Computed values

Compound & Space group & Method & Result \\
\hline
SrHg$_2$Br$_6$ & No. 12 & r2SCAN+rVV10 & m$_e$* at 7° from the ab-plane normal 0.47 m0; electron mass transverse to that direction 0.26 m0 \\
URuS$_3$ & No. 62 & r²SCAN & electron effective mass along the c axis 2.9 m0; electron effective mass along a 5.1 m0; electron effective mass along the b axis 30 m0 \\
CaZn3O4 & Cm & r²SCAN & electron effective mass along the b axis 0.25 m0; m$_e$* at 7° from the ab-plane normal 0.26 m0; electron effective mass along a direction 7° from [100] 0.29 m0 \\
Sr$_{10}$Cu$_5$WMo$_4$O$_{30}$ & No. 12 & r²SCAN & electron eff. mass (12° off the (100) normal) 0.84 m0; effective electron mass at 12° to the c direction 3.2 m0 \\